Calculated properties

Formula	Case	Method	Remark	Result
polar orthorhombic (Pca21) ZrO2 with Ta on 12.5% of the cation sites and compensating vacancies on 3.12% of the cation sites	stress-free, one quasi-random Zr27Ta4O64 cell, lowest unconstrained path found for polarization reversal in 32 formula units	PBEsol	not checked against measurements	ferroelectric switching energy barrier 31.6 meV per formula unit
In/Ta co-substituted Pca2₁ Hf<sub>0.5</sub>Zr<sub>0.5</sub>O<sub>2</sub> (In on 12.5% of cation sites, Ta on 12.5% of cation sites)	stress-free, one Hf<sub>12</sub>Zr<sub>12</sub>In<sub>4</sub>Ta<sub>4</sub>O<sub>64</sub> SQS, homogeneous ferroelectric reversal along the tetragonal-mediated path	LDA	not checked against measurements	ferroelectric switching energy barrier 58.4 meV per formula unit; energy of the polarization-reversed state with respect to the starting state, for a fixed dopant arrangement -0.7 meV per formula unit; P<sub>s</sub> along c (ΔP/2) 55.9 μC/cm2
polar orthorhombic HfO<sub>2</sub> (space group 29) with a cation-site Ti fraction of 9.38%	σ = 0, one Hf<sub>29</sub>Ti<sub>3</sub>O<sub>64</sub> SQS supercell, coherent polarization reversal with polar/spacer layer exchange	r2SCAN	not checked against measurements	ferroelectric switching energy barrier 33.1 meV per formula unit; energy of the polarization-reversed state with respect to the starting state, for a fixed dopant arrangement 0.1 meV per formula unit; P<sub>s</sub> along c (ΔP/2) 48.2 μC/cm2
B-doped wurtzite Al<sub>0.67</sub>Sc<sub>0.33</sub>N with B on 16.7% of cation sites	(0001) film, -1% biaxial strain, Al<sub>24</sub>Sc<sub>16</sub>B<sub>8</sub>N<sub>48</sub> SQS cell, homogeneous polarization switching via the h-BN-like structure	HSE06 on r2SCAN+rVV10 geometries	not checked against measurements	ferroelectric switching energy barrier 265.3 meV per formula unit